Calculated properties

Task: estimate the DFT-PBEsol result for Zn/W co-doped tetragonal ZrO2 (P42/nmc) with 6.25% Zn and 6.25% W on the cation sites (relaxed lattice parameters and positions (zero stress), one Zr28Zn2W2O64 SQS, no configurational averaging) (remark: the same calculation in r2SCAN+rVV10 missed its lab check; the tetragonal cell is distorted, and is tetragonal only on average).
Answer: mean static dielectric constant at fixed strain 61.0, lowest principal low-frequency permittivity at constant strain, electronic plus ionic 21.0, intermediate principal component of the static permittivity tensor (clamped) 75.8 and maximum principal value of the clamped static dielectric tensor (constant strain) 86.1

Task: estimate the DFT-PBEsol result for Pca2₁ Hf0.5Zr0.5O2 with Al on 3.12% and P on 3.12% of the cation sites (relaxed lattice parameters and positions (zero stress), one Hf15Zr15AlPO64 SQS, no configurational averaging).
Answer: mean static dielectric constant at fixed strain 24.8, static k value along the long a-axis at fixed strain 20.1, strain-clamped static dielectric constant ε_bb 27.0 and κ along the polar axis c (static, fixed strain) 27.3

Q: What does r2SCAN+rVV10 give for tetragonal (P42/nmc) Hf0.25Zr0.75O2 with Ga on 12.5% of the cation sites and compensating vacancies on 3.12% of the O sites (stress-free, one quasi-random Zr21Hf7Ga4O62 cell) (remark: this method missed its lab check; the tetragonal cell is distorted, and is tetragonal only on average)?
A: The mean static dielectric constant at fixed strain is 26.2, the lowest principal low-frequency permittivity at constant strain, electronic plus ionic is 23.4, the intermediate principal component of the static permittivity tensor (clamped) is 26.9 and the maximum principal value of the clamped static dielectric tensor (constant strain) is 28.4.

Task: estimate the DFT-r2SCAN result for (Ga, V) co-doped monoclinic ZrO2 (P21/c) with 9.38% Ga and 9.38% V on the cation sites (relaxed lattice parameters and positions (zero stress), one Zr26Ga3V3O64 SQS, no configurational averaging).
Answer: mean static dielectric constant at fixed strain 22.4, lowest principal low-frequency permittivity at constant strain, electronic plus ionic 17.3, intermediate principal component of the static permittivity tensor (clamped) 23.7 and maximum principal value of the clamped static dielectric tensor (constant strain) 26.3

Task: estimate the DFT-PBEsol result for polar orthorhombic (Pca21) Hf0.75Zr0.25O2 with Ba on 6.25% of the cation sites and compensating vacancies on 3.12% of the O sites (stress-free, one quasi-random Hf23Zr7Ba2O62 cell).
Answer: mean static dielectric constant at fixed strain 23.8, static k value along the long a-axis at fixed strain 21.9, strain-clamped static dielectric constant ε_bb 24.2 and κ along the polar axis c (static, fixed strain) 25.2

Q: What does DFT-PBEsol give for monoclinic P21/c HfO2 with 6.25% cation-site Mg doping and 3.12% of O sites vacant for charge compensation (in-plane lattice fixed to the polar phase's (001) plane at -2% biaxial strain, most stable orientation of this phase, one Hf30Mg2O62 special quasirandom structure) (remark: not checked against measurements)?
A: The mean static dielectric constant at fixed strain is 16.7, the static ε_zz at fixed strain, z along the film normal, the long axis along z and the twofold axis normal to z is 14.9, the average ion-clamped dielectric constant ε_∞ is 4.84, the lowest principal low-frequency permittivity at constant strain, electronic plus ionic is 14.7, the intermediate principal component of the static permittivity tensor (clamped) is 17.5 and the maximum principal value of the clamped static dielectric tensor (constant strain) is 17.8.

Task: estimate the DFT (LDA) result for polar o-HfO2 with 6.25% of the cations replaced by La and 1.56% of the O sites left vacant as compensation ((111) film, equibiaxial strain +3%, one SQS realization, cell contents Hf30La2O63) (remark: not checked against measurements).
Answer: mean static dielectric constant at fixed strain 28.5, static relative permittivity ε_r along the film normal at constant strain 26.5, average ion-clamped dielectric constant ε_∞ 5.11, static k value along the long a-axis at fixed strain 22.5, strain-clamped static dielectric constant ε_bb 29.1 and κ along the polar axis c (static, fixed strain) 34.0

Q: What does DFT-HSE06 give for polar orthorhombic (Pca21) HfO2 with Mg on 3.12% of the cation sites and Nb on 6.25% of the cation sites (stress-free, one quasi-random Hf29Nb2MgO64 cell)?
A: The mean static dielectric constant at fixed strain is 22.0, the static k value along the long a-axis at fixed strain is 19.2, the strain-clamped static dielectric constant ε_bb is 24.1 and the κ along the polar axis c (static, fixed strain) is 22.7.